Simulation summary

* cubic K2PtBr6 (space group Fm-3m), (111) surface, 17.3 Å film: r²SCAN specific surface energy 0.08 J m⁻²
* fcc Ir(001) surface, 11.6 Å thin film: MEAM (force field) specific surface energy 2.91 J m⁻²
* GaBSb₂(112̄0) surface (space group R3m), 4.0 Å thin film: r²SCAN (remark: doubtful: it includes the strain energy of another functional's geometry) specific surface energy 0.44 J m⁻²
* ordered Hf₀.₅Ti₀.₅Si₂(010) surface (space group Amm2), 3.6 Å thin film: GGA-PBEsol specific surface energy 2.24 J m⁻²
* ordered Mg₀.₂Zn₀.₈S₀.₈Se₀.₂(112̄0) surface (space group R3m), 5.8 Å thin film: GGA-PBEsol specific surface energy 0.54 J m⁻²
* TiO₂(001) surface (space group Pnma), 9.0 Å thin film: r²SCAN specific surface energy 0.86 J m⁻²; vs measured: TiO2 (rutile, P42/mnm): mean surface energy 2.2 J/m² (anhydrous surface)
* NaBiF₄(112̄0) surface (space group R3̄m), 4.0 Å thin film: LDA specific surface energy 0.34 J m⁻²
* ordered Sn₀.₅Ge₀.₂₅Si₀.₂₅(010) surface (space group Cm), 5.5 Å thin film: GGA-PBEsol specific surface energy 0.41 J m⁻²
* LiNiOS (space group P3m1), (11-20) surface, 7.5 Å film: BLYP specific surface energy 0.68 J m⁻²
* ordered Ga₀.₂Al₀.₈As(010) surface (space group Cm), 8.0 Å thin film: GGA-PBEsol specific surface energy 0.77 J m⁻²
* PdSn₄(110) surface (space group Ccce), 8.6 Å thin film: LDA specific surface energy 0.78 J m⁻²
* ordered Sc₀.₇₅In₀.₂₅N(112̄0) surface (space group R3̄m), 8.1 Å thin film: PET-MAD-S 1.6 (machine-learned potential) specific surface energy 2.72 J m⁻²
* ordered CuIn₀.₅Al₁.₅(110) surface (space group Fmm2), 8.6 Å thin film: GGA-PBE (remark: doubtful: it includes the strain energy of another functional's geometry) specific surface energy 0.96 J m⁻²
* CoNiGeSi(100) surface (space group P2₁), 9.0 Å thin film: GGA-PBEsol specific surface energy 1.14 J m⁻²
* TiSi(100) surface (space group Cmmm), 7.2 Å thin film: GGA-PBEsol specific surface energy 1.74 J m⁻²
* TiPtSi2 (space group P21/m), (010) surface, 3.7 Å film: PET-OMAD-S (machine-learned potential) specific surface energy 1.81 J m⁻²